Simulation summary

Q: What does PBEsol on r²SCAN geometries give for solute Cr atoms in Ni₃Si [Pm3̄m, no. 221] (rich limits from the elemental reference phases or the onset of spontaneous vacancy formation, neglecting secondary compound phases) (remark: the same calculation in r2SCAN missed its lab check; this route is in doubt)?
A: The equilibrium activation energy of diffusion by Ni vacancies, from its most stable site (Ni-rich) is 3.46 eV and the equilibrium activation energy of diffusion by Ni vacancies, from its most stable site (Si-rich) is 2.03 eV.